Task: estimate the r2SCAN+rVV10 result for 2H-tungsten ditelluride.
Answer: magnetic moment per atom 0.00 μB/atom

Q: What does r2SCAN meta-GGA give for orthorhombic Cd2ZnGa3As3S3 [Pmm2, orthorhombic]?
A: The magnetic moment per atom is 0.00 μB/atom.

Q: What does r2SCAN meta-GGA give for rhombohedral ordered Sn0.5Ge0.5Te [R-3m, rhombohedral]?
A: The magnetic moment per atom is 0.00 μB/atom.

Task: estimate the r2SCAN meta-GGA result for orthorhombic SrNiAl2 [Cmcm, orthorhombic].
Answer: magnetic moment per atom 0.00 μB/atom

Q: What does vdW-DF-cx give for triclinic Re2PS4I2 [P-1, triclinic]?
A: The magnetic moment per atom is 0.00 μB/atom.

Task: estimate the r2SCAN+rVV10 result for orthorhombic CdSnAsP [I212121, orthorhombic].
Answer: magnetic moment per atom 0.00 μB/atom

Q: What does r2SCAN+U give for tetragonal MnGe2O6 [P42/mnm, tetragonal]?
A: The magnetic moment per atom is 0.33 μB/atom.

Q: What does DFT (PBEsol) give for cubic Ti3Cu [Pm-3n, cubic]?
A: The magnetic moment per atom is 0.00 μB/atom.

Task: estimate the HSE06 hybrid DFT result for triclinic LaMo3O6 [P-1, triclinic].
Answer: magnetic moment per atom 0.00 μB/atom

Task: estimate the r2SCAN meta-GGA result for triclinic BaS9 [P1, triclinic].
Answer: magnetic moment per atom 0.00 μB/atom

Q: What does r2SCAN meta-GGA give for Zr2CS MAX phase [P63/mmc]?
A: The magnetic moment per atom is 0.00 μB/atom.

Task: estimate the DFT (PBEsol) result for tetragonal MoTcN [P4/nmm, tetragonal].
Answer: magnetic moment per atom 0.00 μB/atom

Task: estimate the r2SCAN meta-GGA result for tetragonal ordered Ta0.5Nb0.5Ni4 [P4/m, tetragonal].
Answer: magnetic moment per atom 0.00 μB/atom

Q: What does r2SCAN meta-GGA give for LiSc2O3 [P-3m1]?
A: The magnetic moment per atom is 0.00 μB/atom.

Q: What does r2SCAN meta-GGA give for tetragonal ordered Mg0.5Zn0.5Te [I-42d, tetragonal]?
A: The magnetic moment per atom is 0.00 μB/atom.

Q: What does r2SCAN meta-GGA give for Ca3Mg2Hg3 [P63/mcm]?
A: The magnetic moment per atom is 0.00 μB/atom.

Q: What does r2SCAN meta-GGA give for monoclinic Dy6WO12 [P21/c, monoclinic] (remark: 4f moments left out)?
A: The magnetic moment per atom is 0.00 μB/atom.

Task: estimate the r2SCAN meta-GGA result for hexagonal PbBi [P63/mmc, hexagonal].
Answer: magnetic moment per atom 0.00 μB/atom

Q: What does HSE06 hybrid DFT give for orthorhombic tungsten trioxide (WO3) [Iba2, orthorhombic]?
A: The magnetic moment per atom is 0.00 μB/atom.

Task: estimate the HSE06+D3 result for orthorhombic AlSiS3 [Cmc21, orthorhombic].
Answer: magnetic moment per atom 0.00 μB/atom

Task: estimate the r2SCAN+rVV10 result for rhombohedral CaAl3NOF12 [R3m, rhombohedral].
Answer: magnetic moment per atom 0.00 μB/atom

Q: What does DFT (PBEsol) give for orthorhombic Pd2BeB [Amm2, orthorhombic]?
A: The magnetic moment per atom is 0.00 μB/atom.

Task: estimate the r2SCAN+rVV10 result for monoclinic Na3Li2SrNbNiAs4 [Pm, monoclinic].
Answer: magnetic moment per atom 0.00 μB/atom

Q: What does r2SCAN meta-GGA give for trigonal HfW3O8 [P3m1, trigonal]?
A: The magnetic moment per atom is 0.00 μB/atom.

Q: What does r2SCAN+U give for rhombohedral MnFe2TiO6 [R-3, rhombohedral]?
A: The magnetic moment per atom is 0.00 μB/atom.

Task: estimate the r2SCAN meta-GGA result for Mg2Ti3WN6 [R3m].
Answer: magnetic moment per atom 0.00 μB/atom

Task: estimate the r2SCAN meta-GGA result for cubic W3Ge [Pm-3n, cubic].
Answer: magnetic moment per atom 0.00 μB/atom

Q: What does r2SCAN+rVV10 give for hexagonal copper(I) phosphide?
A: The magnetic moment per atom is 0.00 μB/atom.

Q: What does r2SCAN+U give for monoclinic Tl3CuO2 [P21/c, monoclinic]?
A: The magnetic moment per atom is 0.00 μB/atom.

Task: estimate the r2SCAN+U result for tetragonal MgNi3O4 [I4/mmm, tetragonal].
Answer: magnetic moment per atom 0.00 μB/atom

Task: estimate the r2SCAN meta-GGA result for trigonal LiCaMgPTe [P3m1, trigonal].
Answer: magnetic moment per atom 0.00 μB/atom

Q: What does r2SCAN meta-GGA give for monoclinic FeCrW2N4 [P21/m, monoclinic]?
A: The magnetic moment per atom is 0.00 μB/atom.